Simulation summary

Within diffusion Monte Carlo on cohesion (with LDA's fixed nodes, against r²SCAN+rVV10), orthorhombic SiS2 is found to have a ΔE_coh (DMC − DFT) of -0.08 eV per atom.